Simulation summary

At the DFT (r2SCAN) level, Pb2NbO4 (I4/mmm) shows an E_f of -1.8 eV/atom.
According to WC, tetragonal TiVGe (P4/nmm) (remark: doubtful: it includes the strain energy of another functional's geometry) has an E_f of -0.6 eV/atom.
According to MS-B86bl, orthorhombic V₃In (Cmmm) has an E_f of 0.1 eV/atom.
According to hybrid DFT (HSE06), YIr2GeP (I4mm) (remark: doubtful: it includes the strain energy of another functional's geometry) has an E_f of -1.0 eV/atom.
According to DFT-PBEsol, rhombohedral Hg₄CdS₅ (R3m) has an E_f of -0.3 eV/atom.
At the DFT-PBEsol level, In4N3P (P-43m) shows an E_f of 0.1 eV/atom.
At the DFT (r2SCAN) level, trigonal GaSiO₃ (P-31m) shows an E_f of -2.5 eV/atom.
According to MS0, Ta2VC2Si (I4mm) has an E_f of -0.1 eV/atom.
At the r²SCAN+rVV10 level, tetragonal CdMgSn (P4/nmm) shows an E_f of -0.1 eV/atom.
According to PET-OMAD-S (machine-learned potential), trigonal Pd₂RhAl₃ (P-3m1) has an E_f of -0.9 eV/atom.
At the DFT-PBEsol level, Mo2TaW2N5 (P3m1) shows an E_f of -0.6 eV/atom.
At the PET-OMat-S (machine-learned potential) level, monoclinic FeBiTe (P2₁/c) shows an E_f of 0.0 eV/atom.
According to PET-MAD-S 1.6 (machine-learned potential), Ag2Cu3In (P-62m) has an E_f of 0.1 eV/atom.
At the DFT (LDA) level, orthorhombic Cs₂GeP₂ (Ibam) shows an E_f of -0.5 eV/atom.
According to DFT (r2SCAN), monoclinic AgAuGa₂Se₄ (P2/m) has an E_f of -0.4 eV/atom.
According to DFT (r2SCAN), tetragonal Sr₃Y₂Ag₂O₅Se₂ (I4/mmm) has an E_f of -2.5 eV/atom.
At the r²SCAN+rVV10 level, tetragonal NbCu₄ (I4/m) shows an E_f of 0.1 eV/atom.
At the hybrid DFT (HSE06) level, orthorhombic Mo₄Cu₃Pt (Fmm2) (remark: doubtful: it includes the strain energy of another functional's geometry) shows an E_f of 0.2 eV/atom.
At the DFT (r2SCAN) level, monoclinic ScIn₂AlN₄ (C2/m) shows an E_f of -0.8 eV/atom.
According to PET-MAD-S 1.6 (machine-learned potential), triclinic Ag₂ZnGeTe₂Se₂ (P1) has an E_f of -0.3 eV/atom.
At the DFT (r2SCAN) level, CdIn2GeO6 (R-3) shows an E_f of -1.6 eV/atom.
At the DFT (LDA) level, monoclinic BaRa₃Pd₂O₆ (C2) (remark: doubtful: it includes the strain energy of another functional's geometry) shows an E_f of -2.2 eV/atom.
At the SOGGA level, cubic antiperovskite Ca₃GeO (Pm-3m) shows an E_f of -1.6 eV/atom.
At the PET-OMAD-S (machine-learned potential) level, tetragonal BaAuAl₆ (P4/mmm) shows an E_f of -0.3 eV/atom.